ordered Ta0.5Nb1.5SiC3 (P3m1) was studied in PET-OMAD-S (machine-learned potential), where its volume equals 13 A^3/atom. Within HSE06@PBE, YGaLuN3 (Imm2) is found to have a computed bandgap energy of 2.3 eV. Sn2Hg3Se2Te3 (I4mm) (at 2 GPa) was studied in r2SCAN, where its volume equals 27 A^3/atom. Ta (Im-3m) (+1.5% biaxial strain in the (001) plane) was studied in PBEsol, where its D(E) averaged from about 0.2 eV below to about 0.2 eV above E_F equals 1.336 states/eV per atom, its average Fermi velocity equals 5.966 10⁵ m/s, its strain energy equals 5.555 meV per atom and its mean in-plane stress (negative in compression) equals 3.517 GPa. Al2InN3 (Cc) (+1.5% biaxial strain in the (010) plane, other dimensions held) was studied in LDA, where its computed bandgap energy equals 1.9 eV. TaNi (Pm-3m) (on the lattice of TaRu) was studied in LDA, where its magnetization M equals 0.0 μ_B/atom. ordered Hf0.5Zr0.5SiO4 (I-4) was studied in PBEsol, where its ρ_calc equals 6.481 g cm⁻³, its mean distance to the closest neighbouring atom equals 1.739 Å, its lattice constant a equals 4.726 Å, its cell length c equals 10.41 Å and its average distance from the Si site to its 4 nearest neighbors equals 1.660 Å. NiMn2Rb2O4 (C2/c) was studied in PBE+U, where its volume equals 17 A^3/atom.